{"compound": "hafnium zirconate", "space_group": "Pc, monoclinic", "system": "Y-W pair (Y_Hf–W_Hf), polar orthorhombic phase, Hf and Zr in alternate (001) planes, charge -1, spin 1, about C1 symmetry, nucleus: Zr with 7 O at 2.04 to 2.31 Å, 3.43 Å from the atom with the most spin", "method": "hybrid DFT (HSE06)", "remark": "hardly checked against measurements for such a metal; the isotropic part is numerically unsure by about 3 MHz; the isotropic part lacks core polarization", "smallest-magnitude principal value of the ⁹¹Zr hyperfine tensor [MHz]": -4.63, "⁹¹Zr principal hyperfine coupling constant of intermediate magnitude [MHz]": -5.10, "⁹¹Zr hyperfine interaction tensor eigenvalue of greatest magnitude [MHz]": -6.22}
{"compound": "monoclinic zirconium(IV) oxide", "system": "vacancy-Sc pair (Va_O–Sc_Zr), charge 0, spin 1/2, on the O site with 3 Zr at a mean 2.09 Å, about C1 symmetry, nucleus: Zr with 7 O at 2.06 to 2.27 Å, 3.4 Å from the atom with the most spin", "method": "hybrid DFT (HSE06)", "remark": "hardly checked against measurements for such a metal; much of the isotropic part may be the PAW potential's error; the isotropic part is numerically unsure by about 3 MHz; the orbital term is left out, and may be large; the isotropic part lacks core polarization", "smallest-magnitude principal value of the ⁹¹Zr hyperfine tensor [MHz]": -7.91, "⁹¹Zr principal hyperfine coupling constant of intermediate magnitude [MHz]": -8.72, "⁹¹Zr hyperfine interaction tensor eigenvalue of greatest magnitude [MHz]": -9.59}
{"compound": "zircon (ZrSiO4)", "system": "vacant Zr site (Va_Zr), charge -1, spin 1/2, about C1 symmetry, nucleus: Zr with 8 O at 2.11 to 2.29 Å, 4.22 Å from the atom with the most spin", "method": "hybrid DFT (HSE06)", "remark": "this charge is never the stable one; the state is in doubt; the isotropic part is numerically unsure by about 3 MHz; the isotropic part lacks core polarization", "smallest-magnitude principal value of the ⁹¹Zr hyperfine tensor [MHz]": 0.54, "⁹¹Zr principal hyperfine coupling constant of intermediate magnitude [MHz]": 0.82, "⁹¹Zr hyperfine interaction tensor eigenvalue of greatest magnitude [MHz]": 1.06}